Simulation summary

Calculations on Hf in LAU-type silica with 0 Ge with PBE-D4 yield an E_b(H2O) of 77.3 kJ/mol, a ρ of 2.16 g/cm3 and a limiting pore diameter of 2.9 Å.